crystal & space group & method & result & experimental value \\
\hline
Sc2PtIn & P4/mmm, No. 123 & r²SCAN & shear modulus μ 28.5 GPa; modulus of elasticity in tension 77.3 GPa; Poisson ratio 0.36; calculated density 8.23 g/cm^3; incompressibility K 87.6 GPa; universal anisotropy index A^U 6.7 & - \\
BaIn2Sn8 & C2/m & r²SCAN & imaginary dielectric function ε2 (interband only) at 0.5 eV 100; imaginary dielectric function ε2 (interband only) at 0.75 eV 74; imaginary dielectric function ε2 (interband only) at 1 eV 64; imaginary dielectric function ε2 (interband only) at 1.25 eV 55; imaginary dielectric function ε2 (interband only) at 1.5 eV 42; imaginary dielectric function ε2 (interband only) at 2 eV 28 & - \\
BP & R-3m, No. 166 & r²SCAN & bulk modulus divided by modulus of rigidity 0.99; longitudinal sound velocity 11.5 km s⁻¹; shear sound velocity 7.57 km s⁻¹; mean sound velocity vm 8.29 km s⁻¹; Debye temperature 1086 K; lower limit of lattice thermal conductivity 2.9 W/(m·K) & BP (F-43m): Debye temperature = 985 K \\
Ba3ZnSi3 & Imm2, No. 44 & r²SCAN & colour parameter L* 69; a* value -1; b* coordinate in CIELAB colour space -2; C* value in CIELAB color space 2 & - \\
CaAgBiCl6 & P-31c, No. 163 & r2SCAN+rVV10 & V/N 27 Å^3/atom & - \\
Rb3Nd2HoTe6 & C2/m, No. 12 & r2SCAN+rVV10 & average Bader volume per Rb atom 29.8 Å3; average Bader volume per Nd atom 21.6 Å3; average Bader volume per Ho atom 17.8 Å3; average Bader volume per Te atom 51.0 Å3 & - \\
LaAgSi & P63/mmc, No. 194 & r²SCAN & V/N 24 Å^3/atom & - \\
AgCu4F7 & Imm2, No. 44 & r²SCAN & B0 58 GPa & - \\
Ag3AlF6 & P21/c, No. 14 & r²SCAN & stiffness matrix element C11 75.9 GPa; stiffness matrix element C12 74.2 GPa; stiffness matrix element C13 61.1 GPa; stiffness matrix element C22 96.5 GPa; stiffness matrix element C23 74.7 GPa; stiffness matrix element C33 87.7 GPa & - \\
Rb2LiNbTe4 & Fddd & r2SCAN+rVV10 & number of electrons in occupied 5p states per Te atom 4.7; occupied Te 5p band center relative to the valence band maximum -1.81 eV & - \\
Cs2NaCrH6 & P-3m1, No. 164 & r²SCAN & B0 12 GPa & - \\
CsK2BAs2 & C2/c, No. 15 & r2SCAN+rVV10 & energy above the convex hull 10 meV per atom; crystal binding energy relative to isolated atoms 3.01 eV/atom; calculated density 3.09 g/cm^3 & - \\